Computed values

Compound  Symmetry  System  Method  Remark  Cell volume per atom [Å³/atom]
tetragonal BaAl$_{2}$ZrO$_{6}$  P4/mmm, tetragonal  -  rigid-ion Morse (force field)  -  11
orthorhombic Al$_{6}$P$_{5}$As  C222, orthorhombic  -  GFN1-xTB (tight binding)  -  21
orthorhombic TiWO$_{4}$  Cmmm, orthorhombic  +1.2% biaxial strain in the (001) plane  CHGNet 0.3.0 (machine-learned potential)  doubtful: it relaxed to a cell whose proportions differ from the given one's by over 8%  12
tetragonal Sc$_{2}$InN$_{3}$  I4/mmm, tetragonal  -  LDA  -  11